Computed values

With DFT (PBEsol), we obtain for tetragonal NdMn2Si2 (I4/mmm, tetragonal) (+2% axial strain in the [001] direction) a total magnetic moment per atom of 1.3 Bohr magnetons per atom. Experiment gives unstrained NdMn2Si2 (ThCr2Si2 type, I4/mmm) a saturation moment per atom of 1.03 μB (powder, 4.2 K, at 20 kOe, Faraday method). Calculations on orthorhombic Mn4Se3Te (Pmm2, orthorhombic) (-3.6% uniaxial deformation along [100], cell otherwise fixed) with DFT (PBE) yield a total magnetic moment per atom of 0.0 Bohr magnetons per atom.